{"formula": "FeCo5", "sg": "Cm", "xc": "DFT-PBEsol", "net magnetic moment μ [μB/atom]": 1.69}
{"formula": "PtCoO2 delafossite", "case": "(11-20) surface, 7.0-Å-thick slab", "xc": "DFT-PBEsol", "net magnetic moment μ [μB/atom]": 0.18}